Simulation summary

* interstitial Cl in amorphous In-Ga oxide (In:Ga = 2:1), at a site where it rests at charge -1 as a chloride ion, with Cl bonded to In at 2.61 Å, In at 2.61 Å, In at 2.89 Å, Fermi level at the conduction band minimum, against ½Cl2: r2SCAN meta-GGA (remark: a learned potential made the glass; not checked against measurements; one site in one model) formation energy of the defect in the -1 charge state -0.22 eV
* scandium trialuminide (Pm3̄m, #221), free-standing (100) slab, 1.84 nm thick,, 9-atomic-layer slab with two Al-terminated surfaces: RPBE on rescaled r²SCAN geometries g(EF), electronic density of states per atom at the Fermi level 0.265 states/(eV atom)